{"formula": "NbTe2Br2", "sg": "P-1", "case": "+1.5% biaxial strain parallel to (001)", "xc": "r2SCAN+D3(BJ)", "maximum first-shell bond length around bromine [angstrom]": 2.850, "strain along the (001) plane normal [%]": -0.981}
{"formula": "CuNCO", "sg": "P21/m", "xc": "mBJ", "remark": "doubtful", "electron effective mass [m0]": 1.69}
{"formula": "C4O6", "sg": "P21/c", "case": "under 4 GPa pressure", "xc": "r2SCAN+D3(BJ)", "remark": "without LO-TO splitting", "highest phonon wavenumber at q = 0 (without LO–TO splitting) [cm-1]": 1922}
{"formula": "CaYPt2", "sg": "P4/mmm", "xc": "PET-MAD-S 1.6 (machine-learned potential)", "elastic modulus C44 [GPa]": 33.30, "isotropic Poisson ratio (VRH)": 0.293, "polycrystalline P-wave velocity [km s⁻¹]": 3.437, "polycrystalline shear wave velocity [km s⁻¹]": 1.860, "Debye temperature (elastic) [K]": 223.1}
{"formula": "Ga2STe2", "sg": "Imm2", "xc": "DFT-HSE06", "calculated Eg [eV]": 2.40}
{"formula": "NaAlZrO4", "sg": "I-4", "xc": "DFT-PBEsol", "enthalpy of formation [eV/atom]": -2.82}
{"formula": "ordered Mg0.25Zn0.75Se", "sg": "P-43m", "xc": "r2SCAN-L", "harmonic mean of the directional hole effective masses [m0]": 0.342}
{"formula": "MoSSe", "sg": "Pnma", "xc": "DFT-r2SCAN", "enthalpy of formation [eV/atom]": -0.44}